PBEsol ΔSCF on r2SCAN+rVV10 geometries predicts that a surface Hf atom (bonded to 6 O, and to F of the adsorbate; 3.1 Å below the adsorbate-free surface's top heavy atom) beside reacted CF2 (turned into CHF2 (with H from the slab, on Hf and O)) on amorphous HfO2 with 6.7 OH per nm² (coverage 0.84 per nm²) (remark: its lab check passed, but had no case like this; one small patch, and a learned potential made the glass; other products may be lower; less sure for a transition metal in a compound) has a Hf 4f7/2 relative binding energy (substrate line set to zero) of 0.58 eV.

PBEsol predicts that the band of the antisymmetric Si-O stretch of O bonded to two Si (2 modes per cell) at the reacting site after the step O-H* + SiPh(OMe)3 → O-SiPh(OMe)2* + MeOH on α-cristobalite SiO₂(101) with a single-silanol density of 4.9 nm⁻² (A_cell = 1.6 nm²) (remark: not checked against measurements; another conformer than in r2SCAN+rVV10; the product may have lower forms; rough, from few k-points) has a total in-plane IR intensity per cell (both components added) of 69 km/mol.

r2SCAN+rVV10 predicts that a Cl atom (bonded to Nb, and to Ir of the surface; one of 2 alike) of intact adsorbed NbCl5 on Ir(111), with a quarter layer of O in fcc hollows (2×2) (coverage 0.98 per nm²) (remark: partly dissociated, with a bond stretched by over 18%; at best metastable, as a reacted form is lower; a bond of the surface opens) has a Cl–Nb bond length of 2.64 Å, a length of the Cl-Ir bond to the substrate of 2.37 Å and a height along the surface normal, measured from the adsorbate-free slab's topmost heavy atom of 1.2 Å.

LAK on r2SCAN geometries predicts that an O atom (bonded to 1 In, 1 Ga and 1 Zn; 2.49 Å from the defect) at interstitial H (charge -1; as H on metal; nearest metals In at 1.8 Å, Zn at 2.5 Å, Ga at 2.9 Å, In at 3.1 Å and Ga at 3.1 Å) in melt-quenched amorphous InGaZnO₄ (quench rate 3 K/ps) (remark: such values missed their lab check; a learned potential made the glass; usually not the lowest form at this charge; includes a lasting rearrangement of the glass) has a ¹⁷O C_Q of 4.32 MHz.

B3LYP-D4/C-PCM with 12 explicit outer waters predicts that aqueous [Ti(C5H7O2)(H2O)4]²⁺ (octahedral, doublet, ligand bound by 2 carbonyl O; ligand, in any protonation state: acetylacetonate) has an average Ti–O_carbonyl distance of 1.996 Å, an average Ti–OH₂ bond length of 2.078 Å, a number of H-bonds donated by the solute to the outer waters of 8 and a nHB accepted from outer-shell waters of 2.

r2SCAN+rVV10 gives a Si atom (in C3H9Si; bonded to 3 C, and to O of the surface) of reacted SiMe3Cl (split into C3H9Si (on O and Y) and Cl (on Y)) on C-type (bixbyite) Y₂O₃(111) without adsorbates (coverage 0.52 × 10¹⁴ cm⁻²) (remark: other products may be lower) a shortest Si-C bond distance of 1.86 Å, a longest Si–C bond of 1.90 Å, a length of the Si-O bond to the substrate of 1.65 Å and a height along the surface normal, measured from the adsorbate-free slab's topmost heavy atom of 1.8 Å.

ωB97M-V/C-PCM//B3LYP-D4 gives the reaction of Si(SiH₃)₂F-SiH₃ with H₂O₂/NH₃ in water (Si-Si bond oxidation, silicon cluster model) (extra explicit H2O: 3, etchant: 1 M and preassociated, oxidation: multistep) (remark: this method missed its lab check; the change with temperature is unreliable) a common logarithm of the transition-state theory (TST) rate per bond per second with 1 molar pre-associated etchant at 80 °C of 5.7.

optB86b-vdW predicts that a parallel bilayer of Sb2Te3 in AbCaB CaBcA stacking (stacking sequence read from the bottom up, capital letters denote anions) (remark: not checked against measurements) has an interlayer C-mode frequency (rigid-layer approximation) of 17.0 cm⁻¹ and a wavenumber of the rigid-layer breathing mode of 21.2 cm⁻¹.